Calculated properties

[HSE06] cubic yttria, F incorporated on the O sublattice adjacent to F incorporated on the O sublattice, charge +1, spin 1/2, about C1 symmetry, nucleus: O with 4 Y at 2.21 to 2.30 Å, 4.66 Å from the atom with the most spin (remark: this charge is never the stable one): smallest-magnitude principal value of the ¹⁷O hyperfine tensor = -10.9 MHz, oxygen-17 hyperfine interaction tensor eigenvalue with the middle absolute value = -11.2 MHz, ¹⁷O HFC principal value A_ii (greatest in magnitude) = -21.6 MHz, core-polarisation term of the isotropic ¹⁷O HFCC = 2.29 MHz
[r²SCAN] amorphous multicomponent oxide with In, Ga and Zn cations in a mole ratio of 3:1:1, O atom (bonded to 3 In and 1 Ga; 2.54 Å from the defect) at an O vacancy holding two H (charge 0; as two H on metals; the missing O was bonded to 4 In; nearest metals In at 2.1 Å, In at 2.2 Å, In at 2.4 Å, In at 2.6 Å and In at 3.8 Å) (remark: not checked against measurements; a learned potential made the glass; the structure isn't a minimum in HSE06; with the core hole its sign may differ): initial-state O 1s core-level binding energy shift relative to the O average in the defect-free film = 0.59 eV, initial-state O 1s core-level binding energy shift relative to the same atom in the defect-free structure = -0.04 eV
[DD-r2SCAN] diamond (carbon), substitutional Y, net spin 0 μB at charge +1 and 1 μB at charge 0 (remark: the spin is unsure; may be a broken-symmetry spin state): mass-weighted displacement ΔQ between charge states +1 and 0 = 0.25 amu^½ Å, peak atomic displacement for the +1/0 charge-state pair = 0.03 Å
[optB86b-vdW on r2SCAN geometries] cubic ruthenium aluminide (Pm-3m, cubic), vacancy-assisted Rh migration, on Ru's site, paired with a vacancy of Ru (remark: the same calculation in r2SCAN missed its lab check): activation energy for diffusion with a frozen-in vacancy concentration = 2.13 eV
[rev-vdW-DF2] SiH2CH3 adsorbed on the O-precovered (12.9 nm⁻²), Si-terminated (112) surface of tetragonal WSi2, 1.24 nm² cell (remark: this method missed its lab check on clean surfaces; the surface itself rearranges; may include a further rebuilding of the surface): ΔE_form with CH4, SiH4 and H2 gases as the energy reference = -0.06 eV
[harmonic transition-state theory on RPBE//rev-vdW-DF2] reaction Ni(dmap)2* → Ni(dmap)* + dmap* on Ni/Si-terminated NiSi(111) precovered with 7.8 Ni per nm², 1.54 nm² cell, dmap: 1-dimethylamino-2-propoxide (remark: the barrier may be too high, as the path starts above the reactants' lowest state; DFT didn't follow the whole path; may be too fast, as any rise to the separated fragments isn't counted): log10(k_1/s⁻¹), forward step, T = 200 °C = 9.8, log10(k_1/s⁻¹), forward step, T = 300 °C = 10.3, log10(k_1/s⁻¹), forward step, T = 400 °C = 10.7, log10 of the reactive uptake coefficient per gas-surface collision at T = 300 °C = -0.4
[PBEsol ΔSCF on r2SCAN+rVV10 geometries] Si(100)-(2×1), with one OH and one H on each dimer, and every OH on the same side of the row, C atom (in C6H18N3Sn; bonded to 3 H and N; one of 6 alike) of the adsorbed product of the step O-H* + Sn(NMe2)4 → O-Sn(NMe2)3* + HNMe2, coverage 0.85 per nm² (remark: not checked against measurements; the surface is metastable, as it has a lower form; the product may have lower forms): C 1s binding energy shift with respect to C bound to 3 H and one N in gas-phase TDMASn = -0.36 eV
[r2SCAN+rVV10] single Rh adatom at an A step (with a square microfacet) of Ag(111) (remark: this method missed its lab check on metal adatoms; one such structure, met by chance): adsorption energy referenced to the free atom, for the incorporated or reconstructed state = -4.362 eV
[HSE06 on r2SCAN geometries] amorphous form of In2O3, O atom (bonded to 3 In; 3.63 Å from the defect) at interstitial H (charge +1; as a hydroxyl; nearest metals In at 2.6 Å, In at 2.7 Å, In at 2.8 Å, In at 2.9 Å and In at 2.9 Å) (remark: such values missed their lab check; a learned potential made the glass): nuclear quadrupole coupling constant C_Q of ¹⁷O = 6.14 MHz
[r²SCAN] Al substituting for Mo at the coincidence interface of tetragonal MoSi2(110) with β-Si3N4(0001), one solute atom per 0.53 nm², matched at 3:1 surface cells, rotated by 29.9°, Si3N4 strained by 3.1% and 2.8% (remark: this method missed its lab check; an idealized interface, with no sites tried inside the Si3N4; the fracture surfaces are metastable; may not be fully relaxed): solute-induced change in the work of separation per solute atom in the Rice-Wang model, solute on the MoSi2 side after fracture (negative = embrittling) = 0.17 eV, change in Griffith work of interfacial separation due to the solute, per unit area, solute on the MoSi2 free surface after cleavage = 0.05 J/m2
[binary-encounter-Bethe (BEB) theory on G0W0 levels//ωB97X-D3(BJ)] gaseous AsS, name: arsenic monosulfide (remark: not checked against measurements): total ionisation cross section σ_ion for 50 eV electrons = 8.25 Å², total ionisation cross section σ_ion for 70 eV electrons = 8.10 Å², total ionisation cross section σ_ion for 100 eV electrons = 7.39 Å², total ionisation cross section σ_ion for 200 eV electrons = 5.34 Å², total ionisation cross section σ_ion for 500 eV electrons = 2.92 Å², total ionisation cross section σ_ion for 1000 eV electrons = 1.71 Å²
[PBEsol on r2SCAN geometries] hexagonal molybdenum phosphide (P-6m2, hexagonal), diffusion of interstitial Mn (remark: not checked against measurements): diffusion barrier along [001] = 1.34 eV, migration barrier in all three dimensions = 2.51 eV, transition-state solution energy of Mn, highest saddle, vs. elemental bulk Mn = 5.13 eV